Computed values

Q: What does r2SCAN+rVV10 give for KMo$_{3}$Te$_{3}$ (space group P6$_{3}$/m)?
A: The formation energy per atom is -0.6 eV per atom.

Q: What does r2SCAN give for cobalt(III) oxide hydroxide (space group Fdd2)?
A: The crystallographic density D$_{x}$ is 5.61 g cm⁻³, the signed distance to the hull of all other phases (positive above) is 11 meV/atom and the E$_{coh}$ is 4.42 eV per atom.
Experiment gives CoO(OH) (heterogenite, R-3m) a density of 4.931 g/cm³ (calculated from X-ray cell).

Q: What does r2SCAN+U fit to orders give for MnFeF$_{6}$ (space group P2/c) (transition: Néel)?
A: The molecular-field Néel point (fit to ordered spin states) is 326 K, the Curie–Weiss temperature Θ$_{CW}$ from exchange parameters fitted to magnetic orderings is -213 K, the magnon bandwidth from energy mapping is 43 meV and the magnon velocity from energy mapping is 10.6 km/s.

Task: estimate the r2SCAN+U result for FeClF2 (space group P4/mmm).
Answer: volume 18 Å^3/atom